First-principles data

C14H11ClO2 [P-1] | r2SCAN+rVV10 | electron effective mass 8.00 m₀
CaMnIn2Cl6 [R-3] | r2SCAN+U+rVV10 | electron effective mass 0.73 m₀
YVIr2Sb2 [Pmn21] | r2SCAN | electron effective mass 1.40 m₀
Na3TeF [Pm-3m] | r2SCAN | electron effective mass 0.27 m₀
NaLa(NH2)4 [Cc] | r2SCAN | electron effective mass 0.50 m₀
KLi2(OH)3 [P21/m] | r2SCAN+rVV10 | electron effective mass 0.55 m₀
Ba3FeN3 [P63/m] | r2SCAN | electron effective mass 2.10 m₀
C18H12Br2F4N2 [P-1] | r2SCAN+rVV10 | electron effective mass 3.10 m₀
Cd2MnI6 [P-31m] | r2SCAN+U+rVV10 | electron effective mass 0.79 m₀
Gd6PoO12 [R-3] | r2SCAN | electron effective mass 1.30 m₀
AuSbF6 [P-1] | r2SCAN | electron effective mass 0.82 m₀
SbPS [P1] | r2SCAN+rVV10 | electron effective mass 0.38 m₀